* rhombohedral Sc2NiO [R3m]: PBEsol volume 13.5 Å³/atom
* monoclinic Ga2Au2TeSe3 [C2]: PBEsol volume 25.1 Å³/atom
* rhombohedral GaIn3Te2Se2 [R3m]: r2SCAN+rVV10 volume 31.2 Å³/atom
* orthorhombic HgAg2SiS2Te2 [Fmm2]: LDA volume 25.5 Å³/atom
* rhombohedral Al2Ga5SbAs6 [R3m], +3% uniaxial strain along [11-20]: HISS+SOC volume 23.7 Å³/atom
* tetragonal Cs2TeF4Br2 [I4/mmm]: r2SCAN volume 31.7 Å³/atom
* Hg4SSe2Te [P-4m2]: PBEsol volume 29.4 Å³/atom
* orthorhombic PtNb3N [Pmmm]: r2SCAN+SOC volume 14.8 Å³/atom
* tetragonal In3Co2Ni [P4/mmm]: rVV10 volume 15.8 Å³/atom
* monoclinic Al4Se3S3 [Cm]: HSE06+D3(BJ) volume 20.3 Å³/atom
* monoclinic ZrYBa2O6 [C2/m], +1.2% biaxial strain in the (001) plane: MACE-MPA-0 (machine-learned potential) volume 16.6 Å³/atom
* Zn4Al [C2/m]: PET-MAD-S 1.6 (machine-learned potential) volume 14.7 Å³/atom
* RhPt [R-3m]: rVV10 volume 15.4 Å³/atom
* tetragonal GaZnLa2 [P4/mmm]: PET-OMat-S (machine-learned potential) volume 26.8 Å³/atom
* Si5C [P3m1]: SCAN+rVV10 volume 16.6 Å³/atom
* tetragonal KS8 [I4/mmm]: PBEsol volume 28.4 Å³/atom